| Formula | Space group | System | Functional | Remark | Reciprocal of the direction-averaged inverse hole effective mass [m₀] |
|---|---|---|---|---|---|
| Sc2MgSnO6 | P-6m2 | - | GGA-PBE | - | 1.090 |
| BaSrTi2O6 | Pmm2 | - | GGA-PBE | doubtful | 1.191 |
| BrF3 | Cmc21 | +2% uniaxial strain along [001] | r²SCAN | - | 1.853 |
| Rb4GaVF12 | P-3m1 | -3% uniaxial strain along [0001] | GGA-PBE | doubtful | 6.604 |
| GaAlN2 | Pmn21 | +1.2% uniaxial strain along [100] | WC | - | 0.563 |
| HfSiO4 | C2 | - | PBEsol+U | doubtful | 2.093 |
| Al3Nb3N8 | P-6 | - | LDA | doubtful | 1.336 |
| CsPbI3 | Pm-3m | - | r²SCAN | - | 0.152 |
| In2GeSiO7 | Cm | -2% uniaxial strain along [100] | GGA-PBEsol | doubtful | 2.041 |
| InGaAlP3 | Imm2 | +2% biaxial strain in the (001) plane | r²SCAN | - | 0.270 |
| HgZnS2 | Cm | - | GLLB-SC | - | 0.299 |
| SnGeS4 | I-4 | +2.4% uniaxial strain along [100], other dimensions held | mBJ | doubtful | 1.892 |